Y4Rh3PtSbTe3(11-23) surface (space group R3m)
functional: r²SCAN+rVV10
surface energy: 1.35 J/m²

NaLiTe(100) surface (space group P4/nmm)
functional: r²SCAN+rVV10
surface energy: 0.36 J/m²

CsYAgTe3(110) surface (space group Cmcm)
functional: r²SCAN+rVV10
surface energy: 0.38 J/m²

Cd2SbAs(001) surface (space group Pca21)
functional: r²SCAN+rVV10
surface energy: 0.55 J/m²

MgBeMn2Ga4Mo3O16(11-20) surface (space group P3m1)
functional: r2SCAN
surface energy: 1.44 J/m²

TaMoRe2(111) surface (space group Fm-3m)
functional: r2SCAN
surface energy: 3.51 J/m²

KTlTe(011) surface (space group Pnma)
functional: r²SCAN+rVV10
surface energy: 0.30 J/m²

(Se6)(Te3Se3) (space group R3), (12-32) slab
functional: r²SCAN+rVV10
surface energy: 0.24 J/m²

Sc2SiBSe (space group P-6m2), (10-12) surface
functional: r2SCAN
surface energy: 1.08 J/m²

SrThAsP(21-34) surface (space group R3m)
functional: r²SCAN+rVV10
surface energy: 1.16 J/m²

NiSc6N4 (space group I4/mmm), (114) surface, no spin
functional: r2SCAN
surface energy: 1.53 J/m²

Cd6InSb4I3(10-10) surface (space group R3)
functional: r²SCAN+rVV10
surface energy: 0.37 J/m²